DFT results

interstitial H near the interface of nitrided SiO2 on the polar faces of 4H-SiC, 1.1 Å into the amorphous SiO2 from interface 1, the Si face, (0001), of 4H-SiC against nitrided SiO2, bonded to 1 C at charge +2, bonded to 1 Si at charge -1 | HISS (remark: one site in one model; the same calculation in HSE06 missed its lab check) | transition level above valence band of 4H-SiC (+1/0): 2.10 eV | transition level above valence band of 4H-SiC (0/-1): 2.65 eV